| Compound | Space group | System | Method | Remark | Electron affinity χ [eV] | expt. |
|---|---|---|---|---|---|---|
| monoclinic Bi3SbS2Te4 | Cm, No. 8 | sheet, 2 layers thick | r2SCAN+D3(BJ) | doubtful | 4.28 | - |
| rhombohedral ordered CdS0.6Se0.2Te0.2(11-20) | R3m, No. 160 | slab thickness = 8.5 Å | DFT (PBEsol) | - | 4.27 | - |
| orthorhombic BiPO4(001) | Cmcm, No. 63 | slab thickness = 7.2 Å | HSE06@PBE | - | 2.72 | - |
| rutile TiO2(100) | - | slab thickness = 4.6 Å | PW91 | - | 4.80 | TiO2 (rutile, P42/mnm): electron affinity = 4 eV (single crystal, derived from Au barrier height, assuming effective mass 9 m0, Au Schottky barrier) |
| orthorhombic MgCd2S3(010) | Imm2, No. 44 | slab thickness = 12.2 Å | r2SCAN meta-GGA | - | 4.05 | - |
| rhombohedral BiSbSe2Te | R3m, No. 160 | sheet, 1-layer | optB88-vdW | - | 4.81 | - |
| wurtzite ZnS | P63mc | (10-10) surface, 9.8 Å film | DFT (PBEsol) | - | 3.70 | ZnS (zincblende, F-43m): electron affinity = 3.9 eV |
| M-type LuTaO4(010) | - | slab thickness = 10.9 Å | DFT (PBE) | - | 3.42 | - |